First-principles data

According to r2SCAN+rVV10, a C atom (in C14H18Ru; bonded to H and 2 C, and to Ru of the surface; C-C 1.43 to 1.47 Å, C-surface Ru 2.19 Å) of reacted Ru(EtCp)2 (rearranged) on adsorbate-free Ru(0001) (coverage 0.99 per nm²) (remark: other products may be lower) has a bond length C-H of 1.08 Å and a height above the adsorbate-free surface's top heavy atom of 2.2 Å. At the PBEsol ΔSCF on r2SCAN+rVV10 geometries level, a Ru atom (bonded to H and 10 C) of intact adsorbed (benzene)(1,3-cyclohexadiene)ruthenium on dehydrated a-SiO₂ surface carrying free OH groups (1.4 per nm²) alongside strained, exposed Si atoms (coverage 0.69 per nm²) (remark: its lab check passed, but had no case like this; one small patch, and a learned potential made the glass; the surface is metastable, as it has a lower form; its calibration, in a metal, may not carry over; less sure for a transition metal in a compound) shows a core-level Ru 3d5/2 binding energy (from the vacuum level of the adsorbate-free surface, calibrated to one measured line) of 287.65 eV. According to RPBE, Ru diffusion within the Σ5 symmetric tilt grain boundary with (210) boundary plane and [001] tilt axis in fcc Ir (remark: the same calculation in r2SCAN missed its lab check) has a migration barrier of the pair of substitutional Ru and a vacancy on Ir sites (along [001]) of 1.33 eV, a migration barrier of the pair of substitutional Ru and a vacancy on Ir sites (along [1-20]) of 1.69 eV, a migration barrier of the Ru interstitial or interstitialcy (along [001]) of 1.27 eV and a migration barrier of the Ru interstitial or interstitialcy (along [1-20]) of 1.39 eV. At the binary-encounter-Bethe (BEB) theory on G0W0 levels//ωB97X-D3(BJ) level, gaseous HfCp(NH2) (name: amido(cyclopentadienyl)hafnium) (remark: not checked against measurements; spin-contaminated) shows a peak total electron-impact ionization cross section of 21.5 Å² and an electron energy at the peak of the ionization cross section of 65 eV. At the PBEsol on HSE06 geometries level, a nearest-neighbor Hᵢ–Al_Zr pair in monoclinic ZrO₂ (charge -1, spin 1/2, about C1 symmetry, nucleus: Zr with 7 O at 2.07 to 2.32 Å, 3.32 Å from the atom with the most spin) (remark: not checked against measurements; this charge is never the stable one) shows a quadrupole coupling eQVzz/h of ⁹¹Zr of -24.0 MHz. According to HSE06, Irᵢ in GaN (charge 0, spin 1/2, about Cs symmetry, nucleus: Ga with 4 N at 1.88 to 1.96 Å, 3.63 Å from the atom with the most spin, mean of 2 alike) (remark: the isotropic part lacks core polarization) has a principal ⁶⁹Ga hyperfine value (smallest in size) of -2.15 MHz, a principal ⁶⁹Ga hyperfine value (middle in size) of -3.05 MHz and a principal ⁶⁹Ga hyperfine value (largest in size) of 6.84 MHz. According to r2SCAN+rVV10, a single Al adatom on bare monoclinic HfO2(-111) (remark: this method missed its lab check on barriers) has a hopping diffusion barrier in the easiest direction of 0.937 eV and a hopping diffusion barrier in the second easiest direction of 1.142 eV. At the LAK on r2SCAN geometries level, an In atom (bonded to 6 O at 2.03 to 2.51 Å) in amorphous In-Ga oxide (In:Ga = 3:1) (defect-free, quenched sample 7) (remark: such values missed their lab check, which had only other elements; a learned potential made the glass; the sign means little, as η is near 1) shows a quadrupole coupling C_Q of ¹¹⁵In of -343 MHz. According to HSE06, a trivalent silicon center bonded to two Si and one O near the interface of (001) silicon with a SiO₂ interlayer capped by HfO₂ (model 2) (0.5 Å into the Si from interface 1, the upper (001) face of Si against SiO2, total charge -1, reaction: Si-H + H in a bond of the channel → bare Si + H2) (remark: one path at one site in one model; the bonds that change differ from those named; an end point may not be fully relaxed; the reactants have a lower arrangement; this method missed its lab check) has a forward barrier of 1.21 eV. At the PBEsol on rescaled r2SCAN geometries level, a freestanding 1.11 nm (101̄0) film of Ni₂Al₃ in P3̄m1, #164 (10 atomic layers, both faces Al-terminated) (remark: not checked against measurements) shows an excess energy over the bulk crystal (0 K, surplus atoms referred to Al metal) of 0.246 eV/atom and an excess energy per nominal surface area (0 K, surplus atoms referred to Al metal) of 1.62 J/m². According to optB86b-vdW on r2SCAN geometries, vacancy-mediated Fe diffusion in ZrN in Fm3̄m, #225 (on Zr's site, paired with a vacancy of Zr, rich limits set by the pure elements or spontaneous vacancies, ignoring other compounds) (remark: the same calculation in r2SCAN missed its lab check; diffusion in real samples may be far faster) has an activation energy of diffusion with equilibrium vacancies (Zr-rich) of 5.69 eV and an activation energy of diffusion with equilibrium vacancies (N-rich) of 2.87 eV. At the PBE0-D3(BJ)/SMD//B3LYP-D4 level, aqueous-phase scission of the silicon–germanium bond in Si(OH)₂F-GeH₃ (a molecular model for SiGe) by HF (3 further explicit waters, etchant at 1 mol/L, associative path) (remark: this method missed its lab check; in ωB97M-V/SMD it lies below a neighboring minimum, so is no barrier from that side) shows a Gibbs energy of the third transition state relative to the separated reactants (2 H transfers, 25 °C) of 39.4 kJ/mol. According to harmonic transition-state theory on RPBE//rev-vdW-DF2, SiH₃CH₃* → SiH₂CH₃* + H* on the Si-terminated Mo₃Si(110) surface with 3.7 N(CH₃)₂/nm² preadsorbed (1.35 nm² cell) (remark: the layer rearranges into a higher form than its reference, and a lower one may exist; the search may have missed a lower arrangement of the layer) has a log10 of the forward rate constant in s⁻¹ (200 °C) of 10.6, a log10 of the forward rate constant in s⁻¹ (300 °C) of 11.1, a log10 of the forward rate constant in s⁻¹ (400 °C) of 11.5, a log10 of the backward rate constant in s⁻¹ (300 °C, per site at unit coverages) of 10.8 and a log10 of the reaction probability per collision from the gas (300 °C, if the layer doesn't block it) of -3.2. At the r2SCAN-D4/SMD//B3LYP-D4 level, the aqueous cleavage of the Si-H bond of Si(CH3)3-H (a cluster model of hydrogen-rich SiC or SiCO) by HF (3 further explicit waters, etchant at 1 mol/L, direct path with no adduct) (remark: this method missed its lab check) shows a Gibbs energy of the reactant complex relative to the separated reactants (25 °C) of 24.2 kJ/mol, a Gibbs energy of the transition state relative to the separated reactants (Si-F forms, Si-H breaks and 4 H transfers, 25 °C) of 116.8 kJ/mol and a Gibbs energy of the product complex relative to the separated reactants (25 °C) of -74.4 kJ/mol. According to r²SCAN, an O atom (neighbours Zn at 1.94 Å (which has 4 O), Zn at 1.94 Å (4 O), In at 2.14 Å (6 O); 3.61 Å from the defect) at an O vacancy (charge 0; the missing O was bonded to 1 In and 3 Zn; nearest metals In at 1.8 Å, Zn at 1.9 Å, Zn at 2.1 Å, Zn at 2.7 Å and Zn at 3.7 Å) in amorphous multicomponent oxide with In, Ga and Zn cations in a mole ratio of 5:1:6 (remark: such values missed their lab check; a learned potential made the glass) has a quadrupole coupling C_Q of ¹⁷O of 3.97 MHz and a field-gradient asymmetry η of 0.45. According to r²SCAN, a nearest-neighbor Fᵢ–Si_Ge pair in Ge (at the measured lattice, charge +1, C1 symmetry) has a bond length Si-F (at the defect, 64-site cell, one k-point) of 1.686 Å and a net spin moment of 0 μB.